First-principles data

[LDA] NbTiCSi (space group R3m, no. 160) (remark: doubtful: it includes the strain energy of another functional's geometry): formation energy per atom = -0.64 eV/atom
[GGA-PBEsol] magnesium silver zinc telluride MgAgZn₂Te₄ (space group Ama2, no. 40): formation energy per atom = -0.35 eV/atom
[r²SCAN] CuAgCdGeSe2Te2 (space group P1): formation energy per atom = -0.30 eV/atom
[r²SCAN] Ti4CuAl5 (space group P4/mmm): formation energy per atom = -0.42 eV/atom
[r2SCAN+D3(BJ)] C₇H₅P (space group Pc, no. 7): formation energy per atom = 0.21 eV/atom
[HSE06] Sn₂Ge₃Te₅ (space group Immm, no. 71) (remark: doubtful: it includes the strain energy of another functional's geometry): formation energy per atom = -0.11 eV/atom
[SevenNet-0 (machine-learned potential)] C₄H₄Cl₂ (space group P1̄, no. 2) (remark: doubtful: it includes the strain energy of another functional's geometry): formation energy per atom = -0.10 eV/atom
[r²SCAN] intermetallic RuCo₂CuAl₄ (space group I4/mmm, no. 139): formation energy per atom = -0.55 eV/atom
[rev-vdW-DF2] Cd₂Al₂S₄Se (space group P3̄m1, no. 164): formation energy per atom = -0.88 eV/atom
[LDA] platinum silver phosphide Pt₅AgP (space group P4/mmm, no. 123): formation energy per atom = -0.19 eV/atom
[GGA-PBEsol] SnSi2O6 (space group C222), P2 order with 67% unlike pairs: formation energy per atom = -2.33 eV/atom
[SCAN] intermetallic TaNi₇ (space group P6̄m2, no. 187) (remark: doubtful: it includes the strain energy of another functional's geometry): formation energy per atom = -0.08 eV/atom
[r²SCAN] intermetallic Co₅Ni₄ (space group I4/mmm, no. 139): formation energy per atom = -0.02 eV/atom
[GGA-PBEsol] zinc iron oxide ZnFe₂O₄ (space group I4₁/amd, no. 141): formation energy per atom = -1.30 eV/atom [experiment: ZnFe2O4 (franklinite, Fd-3m): formation enthalpy -1188.1 kJ/mol (298.15 K)]
[r²SCAN] scandium titanium phosphide ScTi₃P₂ (space group I4mm, no. 107): formation energy per atom = -1.18 eV/atom
[LDA] tantalum molybdenum sulfide TaMoS₄ (space group P6̄m2, no. 187) (remark: doubtful: it includes the strain energy of another functional's geometry): formation energy per atom = -1.14 eV/atom